DFT results

Within harmonic transition-state theory on optB88-vdW//rev-vdW-DF2, the reaction Al(N(CH3)2)Cl2* → Al(N(CH3)2)Cl* + Cl* on Al/Cu-terminated θ-CuAl2(101) (remark: the same calculation in rev-vdW-DF2 missed its lab check on barriers) is found to have a log10(kf/s⁻¹) at 200 °C of 7.7, a log10(kf/s⁻¹) at 300 °C of 8.6, a log10(kf/s⁻¹) at 400 °C of 9.2, a log10 kb (s⁻¹ per site, unit coverages) at 300 °C of 10.6 and a log10 of the reaction probability per incident gas molecule at 300 °C of 0.0. Within harmonic transition-state theory on RPBE//rev-vdW-DF2, the reaction Ru(acac)2(CO)2* → Ru(CH3C(O)CC(CH3)O)(acac)(CO)2* + H* on Al-terminated RuAl(100) precovered with 4.3 C2H5 per nm² (1.61 nm² cell, acac: acetylacetonate) (remark: may be too fast, as any rise to the separated fragments isn't counted; the reactant is unbound in this method, so this means little) is found to have a log10(kf/s⁻¹) at 200 °C of 8.8, a log10(kf/s⁻¹) at 300 °C of 9.6 and a log10(kf/s⁻¹) at 400 °C of 10.1. Within harmonic transition-state theory on r2SCAN+rVV10//rev-vdW-DF2, the surface reaction SiF_ads + H_ads → HF_ads + Si_ads on Ir(100) (remark: the same calculation in rev-vdW-DF2 missed its lab check on barriers) is found to have a log10 of the forward rate constant in s⁻¹ at 200 °C, per site at unit coverages of -13.5, a log10 of the forward rate constant in s⁻¹ at 300 °C, per site at unit coverages of -8.8, a log10 of the forward rate constant in s⁻¹ at 400 °C, per site at unit coverages of -5.5 and a log10 kb (s⁻¹ per site, unit coverages) at 300 °C of 10.2. Within harmonic transition-state theory on r2SCAN+rVV10//rev-vdW-DF2, the reaction Rh(acac)3* + O* → Rh(acac)2* + CH3C(O)2CHC(CH3)O* on Rh(100) (acac: acetylacetonate) (remark: the same calculation in rev-vdW-DF2 missed its lab check on barriers; the path may rise further; only an estimate, as no saddle converged) is found to have a log10 of the forward rate constant in s⁻¹ at 200 °C, per site at unit coverages of 3.3, a log10 of the forward rate constant in s⁻¹ at 300 °C, per site at unit coverages of 4.9, a log10 of the forward rate constant in s⁻¹ at 400 °C, per site at unit coverages of 6.1 and a log10 kb (s⁻¹ per site, unit coverages) at 300 °C of -6.7. Within harmonic transition-state theory on rev-vdW-DF2, the surface reaction N₂O_ads → N₂_ads + O_ads on Ru(0001) with 2.9 × 10¹⁴ cm⁻² of preadsorbed CH₂CHCH₂ (in-plane cell area 1.02 nm²) (remark: this method missed its lab check on clean surfaces' barriers) is found to have a log10(kf/s⁻¹) at 200 °C of 11.8, a log10(kf/s⁻¹) at 300 °C of 12.1, a log10(kf/s⁻¹) at 400 °C of 12.3, a log10 kb (s⁻¹ per site, unit coverages) at 300 °C of -11.0 and a base-10 logarithm of the reaction probability per incident gas molecule at 300 °C, if not blocked by the layer of 0.0. the reaction Mo(C6H6)(CO)3* + O* → Mo(CO)3* + cyclo[CH(O)CHCHCHCHCH]* on Mo(110) precovered with 9.1 O per nm² (1.75 nm² cell) was studied in harmonic transition-state theory on r2SCAN+rVV10//rev-vdW-DF2 (remark: the same calculation in rev-vdW-DF2 missed its lab check on clean surfaces' barriers; the path's real top is probably higher; only an estimate, as no saddle converged; may be too fast, as any rise to the separated fragments isn't counted), where its log10 of the forward rate constant in s⁻¹ at 200 °C, per site at unit coverages equals -34.1, its log10 of the forward rate constant in s⁻¹ at 300 °C, per site at unit coverages equals -25.9 and its log10 of the forward rate constant in s⁻¹ at 400 °C, per site at unit coverages equals -20.1. CH₂CH* dissociation into CH₂* and CH* on the Hf/N-terminated HfN(100) surface was studied in harmonic transition-state theory on rev-vdW-DF2 (remark: this method missed its lab check on barriers), where its log10(kf/s⁻¹) at 200 °C equals -8.0, its log10(kf/s⁻¹) at 300 °C equals -4.3, its log10(kf/s⁻¹) at 400 °C equals -1.7 and its log10 kb (s⁻¹ per site, unit coverages) at 300 °C equals 5.6. the reaction MoOCl4* → MoCl4* + O* on Si-terminated tetragonal MoSi2(112) precovered with 5.6 I per nm² (1.24 nm² cell) was studied in harmonic transition-state theory on r2SCAN+rVV10//rev-vdW-DF2 (remark: the same calculation in rev-vdW-DF2 missed its lab check on clean surfaces' barriers; the surface itself rearranges; the layer rearranges into a higher form than its reference, and a lower one may exist; the barrier may be too high, as the path starts above the reactants' lowest state; the search may have missed a lower arrangement of the layer; may be too fast, as any rise to the separated fragments isn't counted), where its log10(kf/s⁻¹) at 200 °C equals -7.2, its log10(kf/s⁻¹) at 300 °C equals -3.8 and its log10(kf/s⁻¹) at 400 °C equals -1.4. *Al(CH₃)₂Cl → *Al(CH₃)Cl + *CH₃ on the Al-terminated (100) facet of NiAl was studied in harmonic transition-state theory on RPBE//rev-vdW-DF2 (remark: it probably has a faster way to split), where its log10(kf/s⁻¹) at 200 °C equals 12.4, its log10(kf/s⁻¹) at 300 °C equals 12.4, its log10(kf/s⁻¹) at 400 °C equals 12.4, its log10 kb (s⁻¹ per site, unit coverages) at 300 °C equals 6.4 and its log10 of the reaction probability per incident gas molecule at 300 °C equals 0.0. SiBr₂I* → SiBrI* + Br* on the Sc/Si-terminated ScSi(010) surface (lattice constants c < a < b) was studied in harmonic transition-state theory on rev-vdW-DF2 (remark: this method missed its lab check on barriers; further bonds break past the saddle), where its log10(kf/s⁻¹) at 200 °C equals 12.0, its log10(kf/s⁻¹) at 300 °C equals 12.1, its log10(kf/s⁻¹) at 400 °C equals 12.2 and its log10 kb (s⁻¹ per site, unit coverages) at 300 °C equals 3.3. the reaction Co(iPr-amd)2* + H* → Co(iPr-amd)* + HiPr-amd* on Co/Si-terminated CoSi2(110) (HiPr-amd: N,N'-diisopropylacetamidine, iPr-amd: N,N'-diisopropylacetamidinate) was studied in harmonic transition-state theory on rev-vdW-DF2 (remark: this method missed its lab check on barriers; the saddle is only one stage's, and another may be higher; the barrier may be far too high, as the path may not begin at the reactant's lowest pose; DFT didn't follow the whole path), where its log10 of the forward rate constant in s⁻¹ at 200 °C, per site at unit coverages equals 7.1, its log10 of the forward rate constant in s⁻¹ at 300 °C, per site at unit coverages equals 8.1, its log10 of the forward rate constant in s⁻¹ at 400 °C, per site at unit coverages equals 8.9 and its log10 kb (s⁻¹ per site, unit coverages) at 300 °C equals -17.9. Within harmonic transition-state theory on rev-vdW-DF2, the reaction Ni(CH2CHCH2)(Cp)* → Ni(CH2CHCH)(Cp)* + H* on Ni/Si-terminated NiSi(111) precovered with 1.7 CH2CHCH2 per nm² (in-plane cell area 1.16 nm²) (remark: this method missed its lab check on clean surfaces' barriers; may be too fast, as any rise to the separated fragments isn't counted) is found to have a log10(kf/s⁻¹) at 200 °C of 2.8, a log10(kf/s⁻¹) at 300 °C of 4.7, a log10(kf/s⁻¹) at 400 °C of 6.0 and a base-10 logarithm of the reaction probability per incident gas molecule at 300 °C, if not blocked by the layer of 0.0. the reaction Cu(CF3C(O)CC(CF3)O)(hfac)* → Cu(hfac)* + CF3C(O)CC(CF3)O* on Al/Cu-terminated η2-CuAl(001) (axes b < c < a) (hfac: hexafluoroacetylacetonate) was studied in harmonic transition-state theory on rev-vdW-DF2 (remark: this method missed its lab check on barriers; only an estimate, as no saddle converged), where its log10(kf/s⁻¹) at 200 °C equals 6.0, its log10(kf/s⁻¹) at 300 °C equals 7.2, its log10(kf/s⁻¹) at 400 °C equals 8.0 and its log10 kb (s⁻¹ per site, unit coverages) at 300 °C equals 1.4. Within harmonic transition-state theory on rev-vdW-DF2, SiH₂I₂(ads) → SiH₂I(ads) + I(ads) on Si-terminated TaSi₂(10-12) at an I precoverage of 6.5 nm⁻² (in-plane cell area 1.53 nm²) (remark: this method missed its lab check on clean surfaces' barriers; the surface itself rearranges; an adsorbed state may be short-lived; it may split as it lands; the barrier may be far too high, as the path may not begin at the reactant's lowest pose; the layer rearranges into a higher form than its reference, and a lower one may exist; the search may have missed a lower arrangement of the layer) is found to have a log10(kf/s⁻¹) at 200 °C of -11.8, a log10(kf/s⁻¹) at 300 °C of -7.6 and a log10(kf/s⁻¹) at 400 °C of -4.7. Within harmonic transition-state theory on optB88-vdW//rev-vdW-DF2, the elementary reaction cyclo[CH₂CH₂CH₂CH₂CH]_ads → cyclo[CH₂CH₂CH₂CHCH]_ads + H_ads over Si/Ti-terminated C54-type TiSi₂(131) (axis setting a < b < c) (remark: the same calculation in rev-vdW-DF2 missed its lab check on barriers) is found to have a log10(kf/s⁻¹) at 200 °C of 8.2, a log10(kf/s⁻¹) at 300 °C of 9.3, a log10(kf/s⁻¹) at 400 °C of 10.1 and a log10 kb (s⁻¹ per site, unit coverages) at 300 °C of 10.4. H₂* dissociation to 2 H* on IrAl(110) (Al/Ir termination, 8.8 CH₃/nm² precoverage) (in-plane cell area 1.02 nm²) was studied in harmonic transition-state theory on optB88-vdW//rev-vdW-DF2 (remark: the same calculation in rev-vdW-DF2 missed its lab check on clean surfaces' barriers; the barrier may be too low, as DFT didn't follow the whole path), where its log10(kf/s⁻¹) at 200 °C equals -5.4, its log10(kf/s⁻¹) at 300 °C equals -2.8, its log10(kf/s⁻¹) at 400 °C equals -1.0, its log10 kb (s⁻¹ per site, unit coverages) at 300 °C equals -3.4 and its base-10 logarithm of the reaction probability per incident gas molecule at 300 °C, if not blocked by the layer equals -14.3.